First-principles data

C8H6Br2O2 in P21/c, monoclinic by r²SCAN+rVV10 → electron density-of-states effective mass 2.1 mₑ, conduction band effective density of states N_c at 300 K 7.4e+19 cm^-3, splitting between the lowest and second-lowest conduction bands 0.00 eV, effective mass of holes 5.5 mₑ, density-of-states mass m_d* for holes 7.4 mₑ, N_V (300 K) 5.1e+20 cm^-3
MgGa2S4 in C2/c by r²SCAN → electron density-of-states effective mass 0.29 mₑ, conduction band effective density of states N_c at 300 K 4e+18 cm^-3, splitting between the lowest and second-lowest conduction bands 0.40 eV, effective mass of holes 3.3 mₑ, density-of-states mass m_d* for holes 3.5 mₑ, N_V (300 K) 1.6e+20 cm^-3